When As_Ga near the interface of pseudomorphic In₀.₅Ga₀.₅As on InP(001) (8.1 Å inside the In₀.₅Ga₀.₅As layer from interface no. 1, 4-fold As coordination) is calculated with HSE06 (remark: one site in one model; this method missed its lab check), the Franck–Condon (vertical) charge transition level, +1 → 0, above the In₀.₅Ga₀.₅As valence band edge is 0.58 eV, the E_relax after vertical transition (+1 → 0) is 0.13 eV, the Franck–Condon (vertical) charge transition level, 0 → +1, above the In₀.₅Ga₀.₅As valence band edge is 0.34 eV, the E_relax after vertical transition (0 → +1) is 0.12 eV and the 1D configuration coordinate offset ΔQ, charge states +1/0 is 1.9 amu^½ Å.